Calculated properties

With r2SCAN meta-GGA, we obtain for a (0001)-oriented Tb5Si3B surface [#193] (Tb3Si3-terminated, with Tb2B beneath and, on the other side, Tb2B-terminated, with Tb3Si3 beneath) a mean E_surf of 1.17 J/m2 and a mean direction-averaged surface stress (tensile positive) of -0.4 N/m.